Relaxed structures from a DFT study of Re on Rh's site at the 1/2⟨110⟩ edge dislocation in Rh (Fm-3m)

They can include metastable forms and reference structures, such as a clean host or a free molecule. Learned potentials proposed many of the starting structures, and made any amorphous part.

The defect in the dipole's cell (ReRh743), relaxed in PBEsol with the first 506 atoms held:
744
Lattice="41.6992 0 0 0.0692 26.1953 2.3156 0 0 9.2623" pbc="T T T"
Rh 16.78 1.034 0.742
Rh 36.153 1.019 0.745
Rh 14 1.176 0.719
Rh 38.925 1.153 0.724
Rh 0.006 1.285 0.7
Rh 11.214 1.309 0.691
Rh 2.791 1.379 0.671
Rh 5.601 1.407 0.656
Rh 8.422 1.389 0.664
Rh 22.491 7.32 0.716
Rh 25.157 7.276 0.715
Rh 27.825 7.275 0.715
Rh 30.493 7.317 0.715
Rh 19.832 7.403 0.717
Rh 33.156 7.396 0.716
Rh 17.188 7.516 0.725
Rh 35.806 7.503 0.72
Rh 38.43 7.634 0.739
Rh 14.578 7.658 0.751
Rh 12.017 7.824 0.811
Rh 41.007 7.792 0.788
Rh 1.848 7.905 0.868
Rh 4.384 7.889 0.949
Rh 9.481 7.899 0.9
Rh 6.939 7.875 0.963
Rh 7.033 3.547 1.344
Rh 12.718 3.399 1.441
Rh 1.308 3.503 1.411
Rh 9.903 3.521 1.391
Rh 4.162 3.551 1.354
Rh 18.252 3.119 1.499
Rh 34.696 3.109 1.502
Rh 37.447 3.234 1.481
Rh 15.493 3.253 1.474
Rh 40.213 3.371 1.452
Rh 21.224 9.548 1.485
Rh 23.859 9.484 1.477
Rh 26.498 9.463 1.474
Rh 29.138 9.481 1.477
Rh 31.776 9.541 1.483
Rh 18.597 9.649 1.496
Rh 34.407 9.638 1.492
Rh 15.987 9.783 1.515
Rh 37.022 9.764 1.509
Rh 13.395 9.936 1.548
Rh 39.62 9.91 1.537
Rh 16.181 16.405 1.539
Rh 36.844 16.389 1.54
Rh 0.509 10.043 1.577
Rh 3.093 10.103 1.615
Rh 5.663 10.103 1.632
Rh 8.229 10.099 1.623
Rh 10.809 10.058 1.59
Rh 13.569 16.535 1.557
Rh 39.457 16.518 1.558
Rh 0.388 16.619 1.567
Rh 10.941 16.633 1.568
Rh 3.026 16.684 1.574
Rh 5.665 16.708 1.577
Rh 8.304 16.691 1.575
Rh 5.607 5.671 1.94
Rh 2.731 5.662 2.002
Rh 8.459 5.662 1.965
Rh 11.401 5.601 2.108
Rh 16.992 5.339 2.244
Rh 35.967 5.327 2.25
Rh 14.24 5.472 2.208
Rh 38.702 5.452 2.223
Rh 41.498 5.583 2.156
Rh 7.062 25.436 2.25
Rh 22.426 5.138 2.272
Rh 25.132 5.09 2.277
Rh 27.836 5.09 2.277
Rh 30.541 5.136 2.273
Rh 19.714 5.225 2.262
Rh 33.25 5.219 2.264
Rh 19.958 11.789 2.258
Rh 33.052 11.78 2.257
Rh 17.351 11.916 2.278
Rh 35.662 11.901 2.276
Rh 38.263 12.043 2.299
Rh 14.754 12.065 2.305
Rh 12.157 12.201 2.336
Rh 40.862 12.181 2.328
Rh 14.976 18.669 2.328
Rh 38.056 18.652 2.33
Rh 1.667 18.846 2.336
Rh 12.33 18.779 2.334
Rh 40.704 18.763 2.335
Rh 4.334 18.893 2.336
Rh 7.002 18.897 2.336
Rh 9.669 18.858 2.336
Rh 37.693 25.135 2.309
Rh 15.367 25.154 2.306
Rh 12.598 25.284 2.283
Rh 40.458 25.262 2.287
Rh 1.52 25.368 2.266
Rh 4.286 25.429 2.251
Rh 9.834 25.385 2.261
Rh 1.765 12.274 2.36
Rh 4.365 12.309 2.383
Rh 6.959 12.308 2.386
Rh 9.555 12.281 2.368
Rh 15.391 1.105 3.046
Rh 37.538 1.086 3.05
Rh 12.607 1.247 3.021
Rh 40.314 1.221 3.028
Rh 1.398 1.339 3
Rh 4.191 1.401 2.976
Rh 7.014 1.404 2.972
Rh 9.82 1.358 2.991
Rh 23.824 7.293 3.031
Rh 26.491 7.27 3.03
Rh 29.16 7.291 3.031
Rh 21.16 7.357 3.032
Rh 31.826 7.352 3.031
Rh 34.484 7.447 3.033
Rh 18.507 7.456 3.035
Rh 15.878 7.583 3.05
Rh 37.122 7.566 3.042
Rh 13.291 7.742 3.093
Rh 39.725 7.71 3.074
Rh 0.58 7.864 3.14
Rh 16.117 14.2 3.079
Rh 36.904 14.182 3.078
Rh 13.514 14.338 3.102
Rh 39.507 14.319 3.099
Rh 0.423 14.427 3.116
Rh 10.9 14.44 3.12
Rh 3.044 14.491 3.131
Rh 5.663 14.512 3.139
Rh 8.281 14.496 3.134
Rh 13.798 20.905 3.111
Rh 39.245 20.887 3.111
Rh 0.26 20.987 3.099
Rh 11.084 21.003 3.098
Rh 2.967 21.057 3.092
Rh 5.671 21.086 3.089
Rh 8.376 21.067 3.091
Rh 3.115 7.908 3.229
Rh 10.748 7.88 3.169
Rh 5.66 7.875 3.282
Rh 8.213 7.888 3.255
Rh 2.727 3.541 3.696
Rh 5.598 3.55 3.658
Rh 8.47 3.543 3.677
Rh 11.318 3.47 3.736
Rh 19.627 3.06 3.824
Rh 33.324 3.054 3.827
Rh 16.875 3.184 3.803
Rh 36.07 3.17 3.808
Rh 14.108 3.325 3.774
Rh 38.828 3.302 3.783
Rh 41.604 3.441 3.75
Rh 22.541 9.511 3.796
Rh 25.179 9.468 3.791
Rh 27.818 9.467 3.79
Rh 30.457 9.506 3.795
Rh 19.909 9.594 3.805
Rh 33.093 9.586 3.803
Rh 17.29 9.713 3.82
Rh 35.717 9.698 3.815
Rh 38.323 9.835 3.837
Rh 14.689 9.859 3.846
Rh 1.567 23.199 3.843
Rh 9.782 23.215 3.841
Rh 4.304 23.256 3.836
Rh 7.043 23.263 3.835
Rh 12.102 10.006 3.884
Rh 40.914 9.983 3.872
Rh 1.802 10.084 3.913
Rh 4.38 10.106 3.942
Rh 6.945 10.101 3.946
Rh 9.517 10.087 3.924
Rh 14.877 16.474 3.865
Rh 38.149 16.457 3.866
Rh 12.256 16.589 3.879
Rh 40.77 16.573 3.879
Rh 1.706 16.656 3.886
Rh 4.346 16.701 3.892
Rh 6.985 16.704 3.892
Rh 9.623 16.667 3.887
Rh 15.274 23.003 3.876
Rh 37.778 22.985 3.877
Rh 12.524 23.124 3.856
Rh 40.526 23.104 3.858
Rh 9.921 5.642 4.338
Rh 4.181 5.672 4.271
Rh 7.027 5.668 4.258
Rh 1.252 5.631 4.398
Rh 15.623 5.404 4.545
Rh 12.839 5.542 4.488
Rh 40.089 5.519 4.515
Rh 23.779 5.109 4.591
Rh 26.484 5.084 4.593
Rh 29.188 5.107 4.591
Rh 21.071 5.178 4.583
Rh 31.895 5.173 4.585
Rh 18.355 5.279 4.57
Rh 34.607 5.27 4.573
Rh 37.33 5.388 4.554
Rh 18.653 11.848 4.583
Rh 34.359 11.836 4.581
Rh 16.052 11.989 4.606
Rh 36.964 11.971 4.602
Rh 13.456 12.138 4.636
Rh 39.562 12.115 4.629
Rh 13.655 18.728 4.648
Rh 39.378 18.711 4.65
Rh 16.755 25.083 4.633
Rh 36.308 25.068 4.635
Rh 13.981 25.221 4.61
Rh 39.076 25.2 4.614
Rh 0.14 25.319 4.592
Rh 11.216 25.34 4.587
Rh 2.901 25.405 4.573
Rh 5.673 25.44 4.565
Rh 8.449 25.417 4.569
Rh 0.464 12.235 4.659
Rh 10.856 12.248 4.668
Rh 3.066 12.298 4.689
Rh 5.662 12.311 4.703
Rh 8.256 12.3 4.695
Rh 0.334 18.808 4.651
Rh 11.001 18.823 4.651
Rh 3 18.874 4.652
Rh 5.669 18.9 4.652
Rh 8.336 18.883 4.652
Rh 0.006 1.285 5.331
Rh 11.214 1.309 5.322
Rh 2.791 1.379 5.302
Rh 5.601 1.407 5.287
Rh 8.422 1.389 5.295
Rh 22.491 7.32 5.347
Rh 25.157 7.276 5.346
Rh 27.825 7.275 5.346
Rh 30.493 7.317 5.347
Rh 19.832 7.403 5.348
Rh 33.156 7.396 5.347
Rh 16.78 1.034 5.373
Rh 36.153 1.019 5.376
Rh 14 1.176 5.35
Rh 38.925 1.153 5.355
Rh 17.188 7.516 5.356
Rh 35.806 7.503 5.351
Rh 38.43 7.634 5.37
Rh 14.578 7.658 5.382
Rh 12.017 7.824 5.443
Rh 41.007 7.792 5.419
Rh 17.415 14.124 5.381
Rh 35.604 14.11 5.38
Rh 14.817 14.272 5.407
Rh 38.204 14.253 5.405
Rh 12.208 14.394 5.427
Rh 40.813 14.378 5.423
Rh 1.733 14.465 5.44
Rh 9.59 14.474 5.443
Rh 15.16 20.847 5.436
Rh 37.885 20.829 5.435
Rh 40.603 20.94 5.42
Rh 1.614 21.026 5.41
Rh 9.729 21.04 5.409
Rh 12.44 20.958 5.419
Rh 4.32 21.077 5.406
Rh 7.023 21.083 5.405
Rh 1.848 7.905 5.5
Rh 9.481 7.899 5.531
Rh 4.354 14.506 5.452
Rh 6.972 14.509 5.454
Rh 4.384 7.889 5.58
Rh 6.939 7.875 5.594
Rh 1.308 3.503 6.042
Rh 7.033 3.547 5.975
Rh 9.903 3.521 6.022
Rh 4.162 3.551 5.985
Rh 18.252 3.119 6.13
Rh 34.696 3.109 6.133
Rh 37.447 3.234 6.112
Rh 15.493 3.252 6.105
Rh 12.718 3.399 6.072
Rh 40.213 3.371 6.083
Rh 21.224 9.548 6.116
Rh 23.859 9.484 6.108
Rh 26.498 9.463 6.105
Rh 29.138 9.481 6.108
Rh 31.776 9.541 6.114
Rh 18.597 9.649 6.127
Rh 34.407 9.638 6.123
Rh 15.987 9.783 6.147
Rh 37.022 9.764 6.14
Rh 5.673 23.266 6.15
Rh 13.395 9.936 6.179
Rh 39.62 9.91 6.169
Rh 0.509 10.043 6.208
Rh 3.093 10.103 6.246
Rh 10.809 10.058 6.221
Rh 16.181 16.405 6.17
Rh 36.844 16.389 6.171
Rh 13.569 16.535 6.188
Rh 39.457 16.518 6.189
Rh 0.388 16.619 6.198
Rh 10.941 16.633 6.199
Rh 3.026 16.684 6.205
Rh 5.665 16.708 6.208
Rh 8.304 16.691 6.206
Rh 39.153 23.047 6.183
Rh 13.897 23.066 6.181
Rh 0.198 23.155 6.166
Rh 2.935 23.233 6.154
Rh 8.413 23.245 6.153
Rh 11.152 23.174 6.163
Rh 5.663 10.103 6.263
Rh 8.229 10.099 6.254
Rh 2.731 5.662 6.633
Rh 5.607 5.671 6.571
Rh 8.459 5.662 6.597
Rh 11.401 5.601 6.739
Rh 14.24 5.472 6.839
Rh 41.498 5.583 6.787
Rh 22.426 5.138 6.903
Rh 25.132 5.09 6.908
Rh 27.836 5.09 6.908
Rh 30.541 5.136 6.904
Rh 19.714 5.225 6.893
Rh 33.25 5.219 6.895
Rh 16.992 5.339 6.875
Rh 35.967 5.327 6.881
Rh 38.702 5.452 6.854
Rh 19.958 11.789 6.889
Rh 33.052 11.78 6.888
Rh 17.351 11.916 6.909
Rh 35.662 11.901 6.907
Rh 38.263 12.043 6.93
Rh 14.754 12.065 6.936
Rh 37.693 25.135 6.94
Rh 15.367 25.154 6.937
Rh 12.598 25.284 6.914
Rh 40.458 25.262 6.919
Rh 1.52 25.368 6.897
Rh 4.286 25.429 6.883
Rh 7.062 25.436 6.881
Rh 9.834 25.385 6.892
Rh 12.157 12.201 6.967
Rh 40.862 12.181 6.959
Rh 1.765 12.274 6.991
Rh 4.365 12.309 7.014
Rh 6.959 12.308 7.017
Rh 9.555 12.281 6.999
Rh 14.976 18.669 6.959
Rh 38.056 18.652 6.961
Rh 1.667 18.846 6.967
Rh 12.33 18.779 6.965
Rh 40.704 18.763 6.967
Rh 4.334 18.893 6.967
Rh 7.002 18.897 6.967
Rh 9.669 18.858 6.967
Rh 1.398 1.339 7.631
Rh 4.191 1.401 7.607
Rh 7.014 1.404 7.603
Rh 9.82 1.358 7.622
Rh 15.391 1.105 7.677
Rh 37.538 1.086 7.681
Rh 12.607 1.247 7.652
Rh 40.314 1.221 7.659
Rh 23.824 7.293 7.662
Rh 26.491 7.27 7.661
Rh 29.16 7.291 7.662
Rh 21.16 7.357 7.663
Rh 31.826 7.352 7.662
Rh 34.484 7.447 7.663
Rh 18.507 7.456 7.666
Rh 15.878 7.583 7.681
Rh 37.122 7.566 7.673
Rh 13.291 7.742 7.723
Rh 39.725 7.71 7.705
Rh 16.117 14.2 7.711
Rh 36.904 14.182 7.709
Rh 13.514 14.338 7.733
Rh 39.507 14.319 7.73
Rh 0.423 14.427 7.747
Rh 13.798 20.905 7.742
Rh 39.245 20.887 7.742
Rh 0.26 20.987 7.73
Rh 11.084 21.003 7.729
Rh 2.967 21.057 7.723
Rh 5.671 21.086 7.721
Rh 8.376 21.067 7.722
Rh 0.58 7.864 7.771
Rh 10.748 7.88 7.8
Rh 10.9 14.44 7.751
Rh 3.044 14.491 7.762
Rh 5.663 14.512 7.77
Rh 8.281 14.496 7.765
Rh 3.115 7.909 7.86
Rh 5.66 7.875 7.913
Rh 8.213 7.888 7.885
Rh 2.727 3.541 8.327
Rh 5.598 3.55 8.288
Rh 8.47 3.543 8.308
Rh 16.874 3.183 8.434
Rh 36.07 3.17 8.439
Rh 14.108 3.325 8.405
Rh 38.828 3.302 8.414
Rh 41.604 3.441 8.381
Rh 11.318 3.469 8.366
Rh 22.541 9.511 8.427
Rh 25.179 9.468 8.421
Rh 27.818 9.467 8.421
Rh 30.457 9.506 8.426
Rh 19.909 9.594 8.436
Rh 33.093 9.586 8.434
Rh 35.717 9.698 8.446
Rh 19.627 3.06 8.455
Rh 33.324 3.054 8.457
Rh 17.29 9.713 8.451
Rh 38.323 9.835 8.468
Rh 14.689 9.859 8.477
Rh 12.102 10.006 8.515
Rh 40.914 9.983 8.503
Rh 1.802 10.084 8.544
Rh 14.877 16.474 8.496
Rh 38.149 16.457 8.497
Rh 12.256 16.589 8.51
Rh 40.77 16.573 8.51
Rh 1.706 16.656 8.517
Rh 4.346 16.701 8.523
Rh 6.985 16.704 8.523
Rh 9.623 16.667 8.518
Rh 15.274 23.003 8.507
Rh 37.778 22.985 8.508
Rh 12.524 23.124 8.487
Rh 40.526 23.104 8.489
Rh 1.567 23.199 8.474
Rh 9.782 23.215 8.472
Rh 4.304 23.256 8.467
Rh 7.043 23.263 8.466
Rh 4.38 10.106 8.573
Rh 6.945 10.101 8.577
Rh 9.517 10.087 8.555
Rh 4.181 5.672 8.902
Rh 7.027 5.668 8.889
Rh 1.251 5.631 9.029
Rh 9.921 5.642 8.969
Rh 12.839 5.542 9.119
Rh 40.089 5.519 9.145
Rh 23.779 5.109 9.221
Rh 26.484 5.084 9.224
Rh 29.188 5.107 9.222
Rh 21.071 5.178 9.214
Rh 31.895 5.173 9.216
Rh 18.355 5.279 9.201
Rh 34.607 5.27 9.204
Rh 15.623 5.404 9.176
Rh 37.33 5.388 9.185
Rh 18.653 11.848 9.214
Rh 34.359 11.836 9.212
Rh 16.052 11.989 9.237
Rh 36.964 11.971 9.233
Rh 13.981 25.221 9.241
Rh 39.076 25.2 9.245
Rh 0.14 25.319 9.223
Rh 11.216 25.34 9.218
Rh 2.901 25.405 9.204
Rh 5.673 25.44 9.196
Rh 8.449 25.417 9.2
Rh 13.456 12.138 9.266
Rh 39.562 12.115 9.259
Rh 0.464 12.235 9.29
Rh 10.856 12.248 9.299
Rh 3.066 12.298 9.32
Rh 5.662 12.311 9.334
Rh 8.256 12.3 9.326
Rh 13.655 18.728 9.279
Rh 39.378 18.711 9.28
Rh 0.334 18.808 9.282
Rh 11.001 18.823 9.282
Rh 3 18.874 9.282
Rh 5.669 18.9 9.283
Rh 8.336 18.883 9.282
Rh 16.755 25.083 9.264
Rh 36.308 25.068 9.266
Rh 17.415 14.124 10.012
Rh 35.604 14.11 10.011
Rh 14.817 14.272 10.038
Rh 38.204 14.253 10.035
Rh 1.614 21.026 10.041
Rh 9.729 21.04 10.04
Rh 12.44 20.958 10.05
Rh 4.32 21.078 10.036
Rh 7.023 21.083 10.036
Rh 12.208 14.394 10.057
Rh 40.813 14.378 10.054
Rh 1.733 14.465 10.071
Rh 4.354 14.506 10.083
Rh 6.972 14.509 10.085
Rh 9.59 14.474 10.074
Rh 15.16 20.847 10.066
Rh 37.885 20.829 10.066
Rh 40.603 20.94 10.051
Rh 39.153 23.047 10.813
Rh 13.897 23.066 10.812
Rh 0.198 23.155 10.796
Rh 2.935 23.233 10.785
Rh 8.413 23.245 10.784
Rh 11.152 23.174 10.794
Rh 5.673 23.266 10.781
Rh 25.082 0.74 0.801
Rh 27.863 0.739 0.801
Rh 22.311 0.797 0.79
Rh 30.631 0.794 0.79
Rh 19.548 0.9 0.766
Rh 33.39 0.893 0.767
Rh 23.947 16.076 1.428
Rh 26.511 16.08 1.423
Rh 29.075 16.068 1.429
Rh 23.737 2.933 1.53
Rh 26.478 2.902 1.535
Rh 29.217 2.932 1.531
Rh 21.001 3.005 1.517
Rh 31.952 3 1.518
Rh 21.362 16.122 1.465
Rh 31.661 16.114 1.467
Rh 34.249 16.242 1.508
Rh 18.775 16.252 1.506
Rh 25.235 18.338 2.072
Rh 27.794 18.332 2.075
Rh 22.576 11.704 2.241
Rh 25.195 11.665 2.228
Rh 27.812 11.663 2.229
Rh 30.432 11.698 2.24
Rh 22.692 18.268 2.156
Rh 30.334 18.256 2.164
Rh 20.157 18.365 2.246
Rh 32.869 18.359 2.252
Rh 17.591 18.531 2.304
Rh 35.439 18.518 2.308
Rh 18.145 25.012 2.33
Rh 34.92 25 2.331
Rh 23.703 24.801 2.388
Rh 26.539 24.777 2.408
Rh 29.37 24.798 2.387
Rh 20.932 24.872 2.357
Rh 32.138 24.867 2.356
Rh 21.313 13.933 3.017
Rh 23.913 13.876 2.988
Rh 26.507 13.864 2.978
Rh 29.102 13.87 2.989
Rh 31.704 13.924 3.018
Rh 34.306 14.039 3.049
Rh 18.713 14.05 3.05
Rh 26.473 0.733 3.118
Rh 20.93 0.843 3.096
Rh 23.696 0.763 3.115
Rh 29.248 0.76 3.115
Rh 32.01 0.838 3.096
Rh 18.166 0.965 3.07
Rh 34.77 0.954 3.072
Rh 16.526 20.783 3.133
Rh 36.521 20.767 3.131
Rh 19.302 20.646 3.186
Rh 33.753 20.635 3.179
Rh 22.2 20.534 3.312
Rh 30.873 20.526 3.296
Rh 25.145 20.52 3.418
Rh 27.914 20.515 3.417
Rh 25.229 16.073 3.737
Rh 27.792 16.068 3.738
Rh 25.108 2.913 3.848
Rh 27.848 2.912 3.849
Rh 22.368 2.966 3.841
Rh 30.586 2.962 3.843
Rh 22.655 16.089 3.76
Rh 30.367 16.081 3.762
Rh 20.069 16.18 3.802
Rh 32.955 16.171 3.804
Rh 17.48 16.331 3.84
Rh 35.545 16.317 3.841
Rh 20.83 22.715 3.941
Rh 32.233 22.71 3.938
Rh 18.039 22.863 3.905
Rh 35.018 22.852 3.904
Rh 23.662 22.629 3.997
Rh 29.408 22.622 3.992
Rh 26.535 22.646 4.057
Rh 23.962 18.292 4.421
Rh 26.514 18.291 4.391
Rh 29.063 18.28 4.427
Rh 23.885 11.679 4.548
Rh 26.503 11.659 4.542
Rh 29.122 11.675 4.549
Rh 21.428 18.3 4.519
Rh 31.598 18.292 4.527
Rh 21.266 11.74 4.564
Rh 31.743 11.733 4.564
Rh 18.882 18.449 4.596
Rh 34.146 18.441 4.6
Rh 16.289 18.605 4.635
Rh 36.743 18.589 4.637
Rh 22.325 24.823 4.692
Rh 25.115 24.773 4.71
Rh 27.962 24.771 4.709
Rh 30.747 24.818 4.69
Rh 19.539 24.939 4.657
Rh 33.529 24.932 4.657
Rh 22.613 13.897 5.316
Rh 25.211 13.864 5.297
Rh 27.804 13.861 5.297
Rh 30.403 13.89 5.317
Rh 20.012 13.984 5.349
Rh 33.006 13.974 5.349
Rh 25.085 0.739 5.434
Rh 27.861 0.738 5.434
Rh 22.314 0.795 5.421
Rh 30.628 0.792 5.421
Rh 19.549 0.901 5.398
Rh 33.39 0.894 5.399
Rh 32.326 20.574 5.546
Rh 17.906 20.715 5.467
Rh 35.145 20.702 5.464
Rh 20.739 20.583 5.559
Rh 23.643 20.512 5.708
Rh 26.529 20.5 5.745
Rh 29.424 20.504 5.698
Rh 20.998 3.008 6.149
Rh 21.361 16.123 6.095
Rh 23.943 16.076 6.06
Rh 26.51 16.067 6.052
Rh 29.079 16.068 6.061
Rh 31.662 16.114 6.098
Rh 34.249 16.242 6.139
Rh 18.775 16.253 6.137
Rh 23.738 2.932 6.161
Rh 26.478 2.905 6.165
Rh 29.216 2.931 6.162
Rh 31.954 3.004 6.151
Rh 19.429 22.789 6.236
Rh 33.63 22.78 6.235
Rh 16.655 22.936 6.204
Rh 36.4 22.92 6.205
Rh 25.098 22.618 6.345
Rh 27.974 22.613 6.343
Rh 22.238 22.662 6.29
Rh 30.829 22.656 6.285
Rh 25.232 18.295 6.706
Rh 27.795 18.287 6.71
Rh 22.692 18.273 6.789
Rh 30.333 18.262 6.797
Rh 22.576 11.706 6.872
Rh 25.195 11.665 6.859
Rh 27.812 11.663 6.859
Rh 30.432 11.7 6.872
Rh 20.157 18.364 6.877
Rh 32.868 18.358 6.883
Rh 17.592 18.532 6.936
Rh 35.438 18.519 6.939
Rh 23.725 24.786 7.023
Rh 26.539 24.776 7.015
Rh 29.349 24.783 7.022
Rh 20.93 24.877 6.99
Rh 32.14 24.871 6.99
Rh 18.147 25.011 6.96
Rh 34.919 25 6.961
Rh 21.312 13.932 7.648
Rh 23.912 13.874 7.619
Rh 26.507 13.86 7.61
Rh 29.103 13.869 7.62
Rh 31.705 13.924 7.649
Rh 20.932 0.843 7.725
Rh 23.699 0.76 7.743
Rh 29.245 0.758 7.743
Rh 32.009 0.837 7.725
Rh 18.166 0.965 7.701
Rh 34.771 0.954 7.703
Rh 18.713 14.05 7.681
Rh 34.306 14.038 7.681
Rh 26.473 0.731 7.751
Rh 19.3 20.644 7.811
Rh 33.754 20.634 7.805
Rh 16.526 20.784 7.763
Rh 36.521 20.767 7.762
Rh 22.214 20.533 7.973
Rh 30.857 20.526 7.958
Rh 25.124 20.494 8.065
Rh 27.936 20.488 8.063
Rh 22.653 16.086 8.391
Rh 25.229 16.067 8.371
Rh 27.792 16.062 8.371
Rh 30.37 16.078 8.394
Rh 20.068 16.179 8.433
Rh 32.956 16.17 8.435
Rh 25.108 2.912 8.479
Rh 27.848 2.911 8.48
Rh 22.368 2.966 8.471
Rh 30.585 2.963 8.472
Rh 17.48 16.331 8.471
Rh 35.546 16.317 8.472
Rh 18.039 22.864 8.535
Rh 35.018 22.852 8.534
Rh 23.668 22.63 8.638
Rh 29.402 22.623 8.634
Rh 20.827 22.715 8.576
Rh 32.235 22.71 8.573
Rh 26.536 22.601 8.682
Rh 26.515 18.343 9.001
Rh 23.957 18.266 9.056
Rh 29.069 18.254 9.062
Rh 21.267 11.742 9.196
Rh 23.886 11.679 9.18
Rh 26.503 11.659 9.174
Rh 29.121 11.675 9.18
Rh 31.743 11.734 9.196
Rh 21.426 18.3 9.153
Rh 31.6 18.292 9.16
Rh 18.881 18.45 9.227
Rh 34.148 18.441 9.232
Rh 16.288 18.604 9.266
Rh 36.744 18.588 9.268
Rh 22.326 24.821 9.322
Rh 25.129 24.768 9.344
Rh 27.947 24.765 9.343
Rh 30.745 24.817 9.32
Rh 19.538 24.94 9.291
Rh 33.53 24.932 9.29
Rh 22.613 13.895 9.948
Rh 25.212 13.868 9.928
Rh 27.803 13.865 9.929
Rh 30.403 13.888 9.949
Rh 20.012 13.984 9.98
Rh 33.006 13.974 9.981
Rh 17.902 20.716 10.099
Rh 35.149 20.702 10.095
Rh 20.702 20.578 10.179
Rh 32.359 20.569 10.167
Rh 23.726 20.501 10.347
Rh 29.338 20.493 10.341
Re 26.529 20.496 10.376
Rh 16.655 22.936 10.836
Rh 36.4 22.921 10.836
Rh 22.242 22.647 10.914
Rh 30.823 22.642 10.909
Rh 19.425 22.79 10.868
Rh 33.634 22.781 10.867
Rh 25.146 22.61 10.973
Rh 27.925 22.605 10.972
